Calculated properties

We ran GGA-PBE on Li4NiF7 [F-43m] (remark: doubtful) and found that its density of states N(E) averaged over approximately EF ± 0.4 eV is 0.251 states/eV per atom, its DOS spin polarization near EF is 76.89 % and its maximum atom-resolved spin moment is 0.834 μ_B.
When Mo3ReS8 [P-6m2] is calculated with r2SCAN+D3(BJ), the density of states N(E) averaged over approximately EF ± 0.4 eV is 0.258 states/eV per atom.
When RuCuAl4 [P4/nmm] is calculated with GGA-PBE, the density of states N(E) averaged over approximately EF ± 0.4 eV is 0.425 states/eV per atom.
When ordered PtS0.75Se1.25 [P3m1] (+3% shear strain between [0001] and [1-100]) is calculated with optB88-vdW, the density of states N(E) averaged over approximately EF ± 0.4 eV is 0.180 states/eV per atom, the E(ε) − E(0) is 1.292 meV/atom and the stress in shear is 0.636 GPa.
When iron selenide (FeSe) [Cmme] is calculated with r2SCAN+rVV10, the density of states N(E) averaged over approximately EF ± 0.4 eV is 0.378 states/eV per atom and the maximum atom-resolved spin moment is 2.673 μ_B.
We ran GGA-PBEsol on Y3Ni13B2 [P6/mmm] (+0.5% biaxial strain in the (0001) plane) and found that its density of states N(E) averaged over approximately EF ± 0.4 eV is 0.785 states/eV per atom, its DOS spin polarization near EF is -12.14 %, its maximum atom-resolved spin moment is 0.203 μ_B, its E(ε) − E(0) is 0.547 meV/atom and its direction-averaged in-plane stress σip (positive for tension) is 1.506 GPa.
When Ta2Se5 [Pmm2] is calculated with GGA-PBEsol, the density of states N(E) averaged over approximately EF ± 0.4 eV is 0.414 states/eV per atom.
We ran rev-vdW-DF2 on Ti4Se3Te5 [Pm] and found that its density of states N(E) averaged over approximately EF ± 0.4 eV is 0.439 states/eV per atom.
When Zn3O4 [Fd-3m] is calculated with GGA-PBEsol, the density of states N(E) averaged over approximately EF ± 0.4 eV is 0.813 states/eV per atom.
When MoSTe [P3m1] is calculated with r2SCAN+rVV10, the density of states N(E) averaged over approximately EF ± 0.4 eV is 0.091 states/eV per atom.
When BaPbZrNbO6 [F-43m] is calculated with GGA-PBEsol, the density of states N(E) averaged over approximately EF ± 0.4 eV is 0.281 states/eV per atom.
When Fe2PtPd [Pmmm] is calculated with GGA-PBE, the density of states N(E) averaged over approximately EF ± 0.4 eV is 0.770 states/eV per atom, the DOS spin polarization near EF is -52.45 % and the maximum atom-resolved spin moment is 2.964 μ_B.
We ran GFN1-xTB (tight binding) on NbMo3S8 [Pmm2] (+2.4% biaxial strain in the (010) plane) (remark: doubtful: it relaxed to a cell whose proportions differ from the given one's by over 8%) and found that its density of states N(E) averaged over approximately EF ± 0.4 eV is 0.332 states/eV per atom, its E(ε) − E(0) is 10.91 meV/atom and its direction-averaged in-plane stress σip (positive for tension) is 3.846 GPa.
We ran r²SCAN on Hg3Cd3STe5 [Pmmm] (at 6 GPa) and found that its density of states N(E) averaged over approximately EF ± 0.4 eV is 0.287 states/eV per atom.
When Hf2ZrNbO8 [Pmm2] (-0.75% biaxial strain in the (001) plane) is calculated with revTPSS (remark: doubtful), the density of states N(E) averaged over approximately EF ± 0.4 eV is 0.257 states/eV per atom.
We ran SCAN on TaNb5P6 [P-6] (remark: doubtful) and found that its density of states N(E) averaged over approximately EF ± 0.4 eV is 0.377 states/eV per atom.
When a two-dimensional structure of arsenic (As) is calculated with LDA, the density of states N(E) averaged over approximately EF ± 0.4 eV is 0.110 states/eV per atom and the mean 2D Young's modulus is 45.53 N/m.
We ran GGA-PBE on NiMoAl10 [P312] (-1.5% biaxial strain in the (0001) plane, other dimensions held) and found that its density of states N(E) averaged over approximately EF ± 0.4 eV is 0.489 states/eV per atom, its E(ε) − E(0) is 5.377 meV/atom and its direction-averaged in-plane stress σip (positive for tension) is -3.835 GPa.
When HfNb2Mo3N6 [P-6m2] (P-6m2 order with 33% unlike pairs) is calculated with LAK, the density of states N(E) averaged over approximately EF ± 0.4 eV is 0.436 states/eV per atom.
When CsMnP [P4/nmm] (no spin) is calculated with PW91, the density of states N(E) averaged over approximately EF ± 0.4 eV is 1.282 states/eV per atom.
When AgBi2 [P2_1/m] is calculated with GGA-PBEsol, the density of states N(E) averaged over approximately EF ± 0.4 eV is 0.403 states/eV per atom and the highest zone-center phonon frequency of the computed cell is 107.3 cm^-1.
We ran GGA-PBEsol on Ba3TaTi2O9 [P4/mmm] and found that its density of states N(E) averaged over approximately EF ± 0.4 eV is 0.194 states/eV per atom and its maximum atom-resolved spin moment is 0.094 μ_B.
We ran GGA-PBEsol on WMo2N3 [Cm] and found that its density of states N(E) averaged over approximately EF ± 0.4 eV is 0.452 states/eV per atom and its configurational energy relative to the ordered C2/m structure containing 33% unlike pairs is -0.335 meV/atom.
When HfVO4 [P2_1/c] (on the lattice of TiVO4) is calculated with LAK, the density of states N(E) averaged over approximately EF ± 0.4 eV is 0.355 states/eV per atom, the DOS spin polarization near EF is 99.98 % and the maximum atom-resolved spin moment is 1.009 μ_B.